Calculated properties

strontium gallate (P2$_{1}$/c), substitutional N impurity at the O site (N$_{O}$), lattice site 4e (0.45, 0.14, 0.47), growth environment where the defect forms most readily by r2SCAN with HSE06 band edges -> formation energy E$_{f}$ of the defect with charge +1 for a Fermi level at the top of the valence band 0.31 eV
Nb$_{2}$P$_{4}$O$_{15}$ (P2$_{1}$), substitutional W impurity at the Nb site (W$_{Nb}$), 2a position (0.22, 0.98, 0.9), optimal growth conditions for forming this defect by r2SCAN with HSE06 band edges (remark: further charges may be stable) -> formation energy E$_{f}$ of the defect with charge +1 for a Fermi level at the top of the valence band -3.60 eV, formation energy E$_{f}$ of the defect with charge 0 for a Fermi level at the top of the valence band 0.06 eV
BaZn$_{2}$Si$_{2}$O$_{7}$ (Cmcm), substitutional Ni impurity at the Zn site (Ni$_{Zn}$), at the allowed chemical potentials that minimize its formation energy by r2SCAN with HSE06 band edges -> formation energy E$_{f}$ of the defect with charge +2 for a Fermi level at the top of the valence band -0.60 eV, formation energy E$_{f}$ of the defect with charge +1 for a Fermi level at the top of the valence band -0.99 eV
ordered Hf$_{0.875}$Zr$_{0.125}$O$_{2}$ (P1), substitutional Cr impurity at the Hf site (Cr$_{Hf}$), 1a position (0.53, 0.03, 0.56), optimal growth conditions for forming this defect by r2SCAN with HSE06 band edges -> formation energy E$_{f}$ of the defect with charge -4 for a Fermi level at the top of the valence band 19.47 eV
Sr$_{2}$BiV$_{3}$O$_{11}$ (P$\bar{1}$), vanadium-on-Bi antisite, at the allowed chemical potentials that minimize its formation energy by r2SCAN with HSE06 band edges (remark: further charges may be stable) -> formation energy E$_{f}$ of the defect with charge +2 for a Fermi level at the top of the valence band -3.13 eV, formation energy E$_{f}$ of the defect with charge +1 for a Fermi level at the top of the valence band -1.54 eV, formation energy E$_{f}$ of the defect with charge 0 for a Fermi level at the top of the valence band 0.63 eV, formation energy E$_{f}$ of the defect with charge -1 for a Fermi level at the top of the valence band 3.84 eV
Sr2CaWO6 (P21/c), La on Ca's site, in the growth that favours it most by r2SCAN with HSE06 band edges (remark: further charges may be stable) -> formation energy E$_{f}$ of the defect with charge 0 for a Fermi level at the top of the valence band 0.91 eV
ordered Sr$_{0.25}$Ca$_{0.75}$HfO$_{3}$ (Pm), substitutional Nb impurity at the Hf site (Nb$_{Hf}$), 2c site (0.49, 0.25, 0.96), most favorable growth conditions for this defect by r2SCAN with HSE06 band edges (remark: further charges may be stable) -> formation energy E$_{f}$ of the defect with charge +1 for a Fermi level at the top of the valence band -3.87 eV, formation energy E$_{f}$ of the defect with charge 0 for a Fermi level at the top of the valence band 0.68 eV, formation energy E$_{f}$ of the defect with charge -1 for a Fermi level at the top of the valence band 5.65 eV, formation energy E$_{f}$ of the defect with charge -2 for a Fermi level at the top of the valence band 11.17 eV, formation energy E$_{f}$ of the defect with charge -3 for a Fermi level at the top of the valence band 18.17 eV
K$_{2}$Au$_{2}$SnS$_{4}$ (P$\bar{1}$), substitutional Mn impurity at the Sn site (Mn$_{Sn}$), at the allowed chemical potentials that minimize its formation energy by r2SCAN+rVV10 with HSE06 band edges -> formation energy E$_{f}$ of the defect with charge +1 for a Fermi level at the top of the valence band 0.31 eV, formation energy E$_{f}$ of the defect with charge 0 for a Fermi level at the top of the valence band 0.92 eV
Mg$_{6}$GeO$_{8}$ (Fm$\bar{3}$m), interstitial O (O$_{i}$), at the allowed chemical potentials that minimize its formation energy by r2SCAN with HSE06 band edges -> formation energy E$_{f}$ of the defect with charge +2 for a Fermi level at the top of the valence band 0.81 eV
AgAuO$_{2}$ (P2$_{1}$/c), substitutional Gd impurity at the Ag site (Gd$_{Ag}$), host decomposition products as atomic reservoirs by r2SCAN with HSE06 band edges (remark: further charges may be stable) -> formation energy E$_{f}$ of the defect with charge +2 for a Fermi level at the top of the valence band 0.93 eV
LiGeBO$_{4}$ (I$\bar{4}$), substitutional Al impurity at the Ge site (Al$_{Ge}$), at the allowed chemical potentials that minimize its formation energy by r2SCAN with HSE06 band edges (remark: further charges may be stable) -> formation energy E$_{f}$ of the defect with charge 0 for a Fermi level at the top of the valence band 1.68 eV, formation energy E$_{f}$ of the defect with charge -1 for a Fermi level at the top of the valence band 3.96 eV
ordered Mg$_{0.5}$Cd$_{0.5}$O (R3m), interstitial Cd (Cd$_{i}$), at the allowed chemical potentials that minimize its formation energy by r2SCAN with HSE06 band edges (remark: further charges may be stable) -> formation energy E$_{f}$ of the defect with charge +2 for a Fermi level at the top of the valence band -2.06 eV, formation energy E$_{f}$ of the defect with charge +1 for a Fermi level at the top of the valence band -0.13 eV, formation energy E$_{f}$ of the defect with charge 0 for a Fermi level at the top of the valence band 1.98 eV
Bi$_{2}$W$_{2}$O$_{9}$ (Pbcn), substitutional Pb impurity at the Bi site (Pb$_{Bi}$), at the allowed chemical potentials that minimize its formation energy by r2SCAN with HSE06 band edges -> formation energy E$_{f}$ of the defect with charge +1 for a Fermi level at the top of the valence band 0.28 eV
Li$_{8}$N$_{2}$Te (I4$_{1}$md), interstitial N (N$_{i}$), at the allowed chemical potentials that minimize its formation energy by r2SCAN with HSE06 band edges -> formation energy E$_{f}$ of the defect with charge +1 for a Fermi level at the top of the valence band 0.46 eV
Rb2Li14Pb3O14 (Immm), Rb on Li's site, site 16o at 0.23 0.34 0.13, in the growth that favours it most by r2SCAN with HSE06 band edges -> formation energy E$_{f}$ of the defect with charge +1 for a Fermi level at the top of the valence band 1.25 eV, formation energy E$_{f}$ of the defect with charge 0 for a Fermi level at the top of the valence band 2.31 eV, formation energy E$_{f}$ of the defect with charge -1 for a Fermi level at the top of the valence band 5.80 eV
antimony sulfate (P2$_{1}$/c), interstitial Cu (Cu$_{i}$), at the allowed chemical potentials that minimize its formation energy by r2SCAN with HSE06 band edges -> formation energy E$_{f}$ of the defect with charge +3 for a Fermi level at the top of the valence band -3.73 eV